Calculations on the (100) surface of ordered SrHf0.5Zr0.5O3 in I4/m (5.8 Å film) with PBE yield a calculated minimum direct band gap of 3.706 eV.
With PBE, we obtain for the Va_{In} (q = 0) defect (site 2 of 2) in a sheet of ordered In0.5Ga0.5Te (36-atom cell) (remark: doubtful) a vacuum work function of 5.34 eV.
Calculations on the (010) surface of CuAgS2 in P2_1/c (7.2 Å film) with PBE yield a mean nearest-neighbor separation of 2.270 Å, a vertical distance between the film's topmost and bottommost nuclei of 4.940 Å and a shortest nearest-neighbor distance of 2.117 Å.
With LDA, we obtain for a two-dimensional (2D) nanosheet of ordered Ge0.5Si0.5CrSe3 a magnetization M of 0.60 μB/atom.
With PBE+D3(BJ), we obtain for Sn2HfS5Se in Cm an average interlayer spacing of 5.878 Å.
With PBE, we obtain for NbMnC2 in P6_3/mmc an electronic density of states near the Fermi level (within about 0.2 eV) of 0.411 states/eV per atom.
Calculations on the P_{Te} defect (site 1 of 2) in ordered CuSe0.25Te0.75 in P-6m2 (1 in 12) with PBEsol yield an electronic density of states near the Fermi level (within about 0.4 eV) of 0.486 states/eV per atom.
Calculations on TaNbO5 in P1 with r2SCAN yield an average distance from Nb to its 5 nearest neighbors of 1.978 Å.
With AM05, we obtain for the Ga_{Cd} defect in ordered Mg0.25Cd0.25Zn0.5O in Pmm2 (under -3% of biaxial strain in the (100) plane ({100} on the underlying tetragonal axes), 1 in 4) a substitution energy of -1.71 eV.
Calculations on PbSbAsO6 in P312 with PBEsol (remark: doubtful: it includes the strain energy of another functional's geometry) yield an enthalpy of mixing ΔH_mix from the P-31m end members PbSb2O6 and PbAs2O6 of 14.81 meV atom⁻¹.
Calculations on the Va_{N} (q = 0) defect (site 2 of 2) in Hf4N3 in I4/mmm (35-atom cell) with PBEsol yield an electronic density of states near the Fermi level (within about 0.4 eV) of 0.483 states/eV per atom.
With MACE-MPA-0 (machine-learned potential), we obtain for Ni3CoSi2 in P2_1/m an arithmetic mean of the Voigt and Reuss shear moduli of 79.26 GPa and an aggregate Young's modulus Y (VRH) of 209.2 GPa.
With HSE06, we obtain for the (001) surface of α-cristobalite SiO2 in P43212 (5.3 Å film) an E_vac − E_VBM of 9.14 eV. Experimentally, SiO2 (amorphous) has an ionisation energy of 9.4 eV.
Calculations on TiTa in Pm-3m with LDA (remark: doubtful: it includes the strain energy of another functional's geometry) yield an enthalpy of mixing ΔH_mix with respect to pure Im-3m tantalum and Im-3m titanium of 43.25 meV atom⁻¹.
With HSEsol, we obtain for the (11-20) surface of ordered Cd0.5Hg0.5S0.5Se0.5 in P3m1 (4.3 Å film) a CBM depth below vacuum of 3.78 eV.
Calculations on the (010) surface of AlIn2AsSb2 in Imm2 (6.6 Å film) with LDA yield a surface energy of 0.62 J/m².